## Au(001)/P4mm-BaTiO$_3$(001)/Au(001) junction in short circuit, 16 cation planes thick, ending in TiO2 below and BaO above, fcc Au strained to fit the film, abrupt single-domain model, polarized toward the top interface, reached by spontaneous reversal from the opposite polarity, planes counted from the interface that the polarization points away from
r²SCAN+rVV10 results
remark: not checked against measurements
plane-resolved DOS at E = E$_F$ in cation plane no. 1: 0.054 per eV per cation
plane-resolved DOS at E = E$_F$ in cation plane no. 2: 0.0036 per eV per cation
plane-resolved DOS at E = E$_F$ in cation plane no. 3: 0.0049 per eV per cation
plane-resolved DOS at E = E$_F$ in cation plane no. 4: 6.2e-05 per eV per cation
plane-resolved DOS at E = E$_F$ in cation plane no. 5: 0.00033 per eV per cation
plane-resolved DOS at E = E$_F$ in cation plane no. 6: 2.2e-06 per eV per cation

## MFM capacitor at V = 0 (film: Pca21 Hf$_{0.5}$Zr$_{0.5}$O$_2$ (111), both electrodes: Ru (0001)), 6 cation planes thick, ordered alloy, hcp Ru strained to fit the film, abrupt single-domain model, polarization counted from cubic fluorite, polarized from bottom to top, with one O vacancy just above cation plane 4 from the bottom (by its place in the cubic fluorite), on a site that is threefold in the bulk, one per 45 Å², neutral cell, planes counted from the interface that the polarization points away from
r²SCAN+rVV10 results
remark: not checked against measurements
plane-resolved DOS at E = E$_F$ in cation plane no. 1: 0.093 per eV per cation
plane-resolved DOS at E = E$_F$ in cation plane no. 2: 0.0065 per eV per cation
plane-resolved DOS at E = E$_F$ in cation plane no. 3: 0.018 per eV per cation
plane-resolved DOS at E = E$_F$ in cation plane no. 4: 0.36 per eV per cation
plane-resolved DOS at E = E$_F$ in cation plane no. 5: 0.15 per eV per cation
plane-resolved DOS at E = E$_F$ in cation plane no. 6: 0.14 per eV per cation

## capacitor at V = 0 (film: wurtzite AlN (0001), both electrodes: CoAl (001) with Co termination), monodomain film of 8 cation layers, abrupt interfaces, CoAl in the CsCl structure strained to match it, layer 1 at the tail of the polarization vector
r²SCAN+rVV10 results
remark: not checked against measurements
plane-resolved DOS at E = E$_F$ in cation plane no. 1: 0.018 per eV per cation
plane-resolved DOS at E = E$_F$ in cation plane no. 2: 0.0013 per eV per cation
plane-resolved DOS at E = E$_F$ in cation plane no. 3: 0.00018 per eV per cation
plane-resolved DOS at E = E$_F$ in cation plane no. 4: 3.4e-05 per eV per cation
plane-resolved DOS at E = E$_F$ in cation plane no. 5: 0.00015 per eV per cation
plane-resolved DOS at E = E$_F$ in cation plane no. 6: 0.0013 per eV per cation

## shorted capacitor of wurtzite Al0.67Sc0.33N (0001) on Pt(111) and under Ti-ended TiN(111), 8 cation planes thick, ordered alloy with zigzag chains of the rarer cation, fcc Pt and rock-salt TiN strained to fit the film, abrupt single-domain model, polarized toward the top interface, planes counted from the interface that the polarization points away from
r²SCAN+rVV10 results
remark: not checked against measurements; the top electrode is strained by up to 5.6%
plane-resolved DOS at E = E$_F$ in cation plane no. 1: 0.022 per eV per cation
plane-resolved DOS at E = E$_F$ in cation plane no. 2: 0.0038 per eV per cation
plane-resolved DOS at E = E$_F$ in cation plane no. 3: 0.00041 per eV per cation
plane-resolved DOS at E = E$_F$ in cation plane no. 4: 0.00011 per eV per cation
plane-resolved DOS at E = E$_F$ in cation plane no. 5: 0.00031 per eV per cation
plane-resolved DOS at E = E$_F$ in cation plane no. 6: 0.0014 per eV per cation

## Hf(0001)/w-Al$_{0.67}$Sc$_{0.33}$N(0001)/Hf(0001) junction in short circuit, 8 cation planes thick, ordered alloy with zigzag chains of the rarer cation, hcp Hf strained to fit the film, single domain, planes counted from the interface that the polarization points away from
r²SCAN+rVV10 results
remark: not checked against measurements; an interface reacted
plane-resolved DOS at E = E$_F$ in cation plane no. 1: 0.21 per eV per cation
plane-resolved DOS at E = E$_F$ in cation plane no. 2: 0.063 per eV per cation
plane-resolved DOS at E = E$_F$ in cation plane no. 3: 0.012 per eV per cation
plane-resolved DOS at E = E$_F$ in cation plane no. 4: 0.0023 per eV per cation
plane-resolved DOS at E = E$_F$ in cation plane no. 5: 0.00085 per eV per cation
plane-resolved DOS at E = E$_F$ in cation plane no. 6: 0.0050 per eV per cation

## Au(001)/P4mm-KNbO$_3$(001)/Au(001) junction in short circuit, 17 cation planes thick, ending in NbO2, fcc Au strained to fit the film, abrupt single-domain model, planes counted from the interface that the polarization points away from
r²SCAN+rVV10 results
remark: not checked against measurements
plane-resolved DOS at E = E$_F$ in cation plane no. 1: 0.051 per eV per cation
plane-resolved DOS at E = E$_F$ in cation plane no. 2: 0.0027 per eV per cation
plane-resolved DOS at E = E$_F$ in cation plane no. 3: 0.035 per eV per cation
plane-resolved DOS at E = E$_F$ in cation plane no. 4: 0.00093 per eV per cation
plane-resolved DOS at E = E$_F$ in cation plane no. 5: 0.094 per eV per cation
plane-resolved DOS at E = E$_F$ in cation plane no. 6: 0.0019 per eV per cation

## Pt(001)/P4mm-PbTiO$_3$(001)/Pt(001) junction in short circuit, 13 cation planes thick, ending in TiO2, fcc Pt strained to fit the film, abrupt single-domain model, planes counted from the interface that the polarization points away from
r²SCAN+rVV10 results
remark: not checked against measurements
plane-resolved DOS at E = E$_F$ in cation plane no. 1: 0.057 per eV per cation
plane-resolved DOS at E = E$_F$ in cation plane no. 2: 0.0047 per eV per cation
plane-resolved DOS at E = E$_F$ in cation plane no. 3: 0.0022 per eV per cation
plane-resolved DOS at E = E$_F$ in cation plane no. 4: 9.7e-05 per eV per cation
plane-resolved DOS at E = E$_F$ in cation plane no. 5: 6.1e-05 per eV per cation
plane-resolved DOS at E = E$_F$ in cation plane no. 6: 3.8e-06 per eV per cation

## wurtzite AlN(0001) capacitor with short-circuited Pt(111) electrodes, t$_{FE}$ = 12 cation layers, Pt (fcc) strained to the FE, abrupt interfaces, single domain, P pointing toward higher layer numbers
r²SCAN+rVV10 results
remark: not checked against measurements; an electrode reconstructed
plane-resolved DOS at E = E$_F$ in cation plane no. 1: 0.0068 per eV per cation
plane-resolved DOS at E = E$_F$ in cation plane no. 2: 0.0012 per eV per cation
plane-resolved DOS at E = E$_F$ in cation plane no. 3: 0.00014 per eV per cation
plane-resolved DOS at E = E$_F$ in cation plane no. 4: 1.4e-05 per eV per cation
plane-resolved DOS at E = E$_F$ in cation plane no. 5: 1.9e-06 per eV per cation
plane-resolved DOS at E = E$_F$ in cation plane no. 6: 7.6e-07 per eV per cation

## W(110)/m-ZrO$_2$(001) (P21/c)/W(110) capacitor under short-circuit boundary conditions, 8 cation planes thick, clamped to the polar phase's lattice, twofold axis a along the polar phase's long axis, bcc W strained to fit the film, abrupt single-domain model, planes counted from an interface, mean of both sides
r²SCAN+rVV10 results
remark: not checked against measurements
plane-resolved DOS at E = E$_F$ in cation plane no. 1: 0.14 per eV per cation
plane-resolved DOS at E = E$_F$ in cation plane no. 2: 0.0059 per eV per cation
plane-resolved DOS at E = E$_F$ in cation plane no. 3: 0.000405 per eV per cation
plane-resolved DOS at E = E$_F$ in cation plane no. 4: 3.4e-05 per eV per cation

## capacitor at V = 0 (film: wurtzite Al$_{0.67}$Sc$_{0.33}$N (0001), both electrodes: TiN (111) with Ti termination), 8 cation planes thick, ordered alloy with zigzag chains of the rarer cation, at -1% biaxial strain, rock-salt TiN strained to fit the film, abrupt single-domain model, planes counted from the interface that the polarization points away from
r²SCAN+rVV10 results
remark: not checked against measurements; the electrode is strained by up to 6.5%
plane-resolved DOS at E = E$_F$ in cation plane no. 1: 0.067 per eV per cation
plane-resolved DOS at E = E$_F$ in cation plane no. 2: 0.0071 per eV per cation
plane-resolved DOS at E = E$_F$ in cation plane no. 3: 0.00083 per eV per cation
plane-resolved DOS at E = E$_F$ in cation plane no. 4: 0.00010 per eV per cation
plane-resolved DOS at E = E$_F$ in cation plane no. 5: 0.00017 per eV per cation
plane-resolved DOS at E = E$_F$ in cation plane no. 6: 0.00077 per eV per cation

## ferroelectric t-BaTiO$_3$(001) (space group P4mm) between O-terminated RuO$_2$(110) electrodes in short circuit, 11 cation planes thick, ending in BaO, rutile RuO2 strained to fit the film, single domain, planes counted from the interface that the polarization points away from
r²SCAN+rVV10 results
remark: not checked against measurements; an interface reacted
plane-resolved DOS at E = E$_F$ in cation plane no. 1: 0.025 per eV per cation
plane-resolved DOS at E = E$_F$ in cation plane no. 2: 0.0035 per eV per cation
plane-resolved DOS at E = E$_F$ in cation plane no. 3: 0.00015 per eV per cation
plane-resolved DOS at E = E$_F$ in cation plane no. 4: 0.00012 per eV per cation
plane-resolved DOS at E = E$_F$ in cation plane no. 5: 2.7e-06 per eV per cation
plane-resolved DOS at E = E$_F$ in cation plane no. 6: 1.6e-05 per eV per cation

## wurtzite Al$_{0.67}$Sc$_{0.33}$N(0001) capacitor with W-terminated WN(0001) electrodes under short-circuit boundary conditions, 8 cation planes thick, ordered alloy with zigzag chains of the rarer cation, NiAs-type WN strained to fit the film, abrupt single-domain model, planes counted from the interface that the polarization points away from
r²SCAN+rVV10 results
remark: not checked against measurements
plane-resolved DOS at E = E$_F$ in cation plane no. 1: 0.043 per eV per cation
plane-resolved DOS at E = E$_F$ in cation plane no. 2: 0.0048 per eV per cation
plane-resolved DOS at E = E$_F$ in cation plane no. 3: 0.00065 per eV per cation
plane-resolved DOS at E = E$_F$ in cation plane no. 4: 0.00011 per eV per cation
plane-resolved DOS at E = E$_F$ in cation plane no. 5: 0.00035 per eV per cation
plane-resolved DOS at E = E$_F$ in cation plane no. 6: 0.0023 per eV per cation